Calculated properties

[PBEsol] CdZnSc4O8 [F-43m]: electron effective mass m* = 0.38 mₑ
[rev-vdW-DF2] ordered Ge₀.₂₅Si₀.₇₅O₂ [C2]: electron effective mass m* = 0.57 mₑ
[PBEsol] Zn₄Mg₂Se₃Te₃ [P3m1]: electron effective mass m* = 0.13 mₑ
[PBEsol] InNaI₂O₆ [Pc], (001) in-plane biaxial strain of -0.75% (remark: doubtful): electron effective mass m* = 0.91 mₑ
[PBE] Sn₂Si₂SO₇ [Cm]: electron effective mass m* = 0.32 mₑ
[PBEsol] SiGe3O8 [C2], -2% uniaxial strain along [010]: electron effective mass m* = 0.49 mₑ
[PBE+D3(BJ)] Sb₂Te₃ [Pnma], (100) in-plane biaxial strain of +1% (remark: doubtful): electron effective mass m* = 0.10 mₑ
[r2SCAN] TaGaC₂ [P6₃mc]: electron effective mass m* = 0.56 mₑ
[r2SCAN] GaScY₂O₆ [R3]: electron effective mass m* = 0.53 mₑ
[PBEsol] Al₃YIn₂N₆ [Cm], (001) in-plane biaxial strain of +0.5%: electron effective mass m* = 0.21 mₑ
[r2SCAN] Al₂GaN₃ [C222], (100) in-plane biaxial strain of +2%: electron effective mass m* = 0.27 mₑ
[PBE] ordered Hf₀.₇₅Zr₀.₂₅O₂ [P4̄m2]: electron effective mass m* = 1.10 mₑ
[GFN1-xTB (tight binding)] TiO₂ [P3₂21], -0.8% uniaxial deformation along [11̄00]: electron effective mass m* = 2.04 mₑ; vs measured: unstrained TiO2 (anatase, I41/amd): electron mass = 1 m_e (smallest effective mass, slightly oxygen-deficient)
[PBEsol+D3(BJ)] ordered In₀.₂₅Ga₀.₇₅Te₀.₂₅Se₀.₇₅ [P3m1], (0001) biaxial strain, ε∥ = -2.4%, ε⊥ = 0: electron effective mass m* = 0.09 mₑ
[rSCAN] KI [Pm-3m], +0.8% biaxial strain in the (110) plane: electron effective mass m* = 0.30 mₑ; vs measured: unstrained KI (Fm-3m): electron mass = 0.536 m_e (polaron mass, cyclotron resonance)
[PBE] TiZrHfO₆ [P3m1]: electron effective mass m* = 1.75 mₑ
[r2SCAN] ordered MoSe₁.₅Te₀.₅ [P3m1], (0001) in-plane biaxial strain of -1.5%: electron effective mass m* = 0.48 mₑ
[rev-vdW-DF2] GaBN₂ [P6̄2m]: electron effective mass m* = 0.40 mₑ
[PW91] zinc-blende GaP [F-43m], +1% uniaxial strain along [110]: electron effective mass m* = 0.32 mₑ; vs measured: unstrained GaP (F-43m): electron mass = 0.35 m_e (298 K)
[GLLB-SC] Hf₃Si₃N₈ [Imm2]: electron effective mass m* = 0.56 mₑ
[mBJ] GaLiS₂ [P3m1]: electron effective mass m* = 0.30 mₑ
[PBEsol] CuSbS₂ [Pnma]: electron effective mass m* = 0.60 mₑ
[r2SCAN] AlInN2 [Cm], +1.5% biaxial strain in the (001) plane: electron effective mass m* = 0.18 mₑ
[WC] cubic SnSrO₃, external pressure of 4 GPa: electron effective mass m* = 0.18 mₑ